Rh8Ir2Pt (C2/m) by DFT (r2SCAN) => plasma frequency 7.11 eV, rms Fermi velocity 4.79 ×10⁵ m/s, resistivity times mean free path 5.09 ×10⁻¹⁶ Ω m², lowest plasma frequency 7.06 eV, highest plasma frequency 7.17 eV, resistivity times mean free path along best axis 5.01 ×10⁻¹⁶ Ω m²
Co3 Ni2 Rh1 (#70) by DFT (r2SCAN) => formation energy 0.0 eV per atom
Zn12 Zr1 (#139) by DFT (r2SCAN) => nearest neighbours (Zn–Zn) 2.52 Å, nearest neighbours (Zr–Zn) 3.02 Å
Ca3 Co2 H12 (#164) by DFT (r2SCAN) => formation energy -0.5 eV per atom
Cr3 Li4 Ni3 O16 Te2 (#8) by r2SCAN+U => plasma frequency 0.96 eV, rms Fermi velocity 1.55 ×10⁵ m/s, resistivity times mean free path 88.4 ×10⁻¹⁶ Ω m², lowest plasma frequency 0.03 eV, highest plasma frequency 1.24 eV, resistivity times mean free path along best axis 53.9 ×10⁻¹⁶ Ω m²
Ag2FeSnS4 (I-42m) by DFT (r2SCAN) => sizes of spin moments (with spin-orbit coupling, Fe) 3.27 μB
Ba2 O9 P2 Te1 (#2) by DFT (r2SCAN) => elastic constant (C11) 104 GPa, elastic constant (C12) 25.8 GPa, elastic constant (C13) 34.4 GPa, elastic constant (C22) 116 GPa, elastic constant (C23) 34.2 GPa, elastic constant (C33) 82.3 GPa
Co1 Hf2 Nb1 (#123) by DFT (r2SCAN) => states at Fermi level with spin-orbit coupling 0.78 per eV per atom, cohesive energy with spin-orbit coupling 5.90 eV/atom
Ni5 Rh6 V1 (#71) by DFT (r2SCAN) => resistivity times mean free path along worst axis 9.90 ×10⁻¹⁶ Ω m², spin polarisation of current -3 %
Ba2 Ir2 N1 Sn2 (#12) by DFT (r2SCAN) => mean Bader basin volume (Ba) 27.7 Å³, mean Bader basin volume (Ir) 27.5 Å³, mean Bader basin volume (Sn) 28.6 Å³, mean Bader basin volume (N) 12.8 Å³
B1 O3 Rb1 Sr1 (#194) by DFT (r2SCAN) => quadrupole coupling size (Sr) 18.2 MHz, highest NQR line (Sr) 3.03 MHz, field gradient Vzz (B) 2.69 ×10²¹ V/m², field gradient's asymmetry (B) 0.00, quadrupole coupling size (B) 2.64 MHz, highest NQR line (B) 1.32 MHz
Cu2 Mg1 Se4 Sn1 (#31) by DFT (r2SCAN) => shear modulus 21.8 GPa, Young's modulus 58.3 GPa, Poisson ratio 0.33, density 5.06 g/cm³, hydrostatic bulk modulus 58.7 GPa, universal anisotropy index 0.29; vs experimental value: Cu2 Mg1 Se4 Sn1 (tetragonal, I-42m): density = 5.197 g/cm³ (polycrystal, calculated from X-ray cell)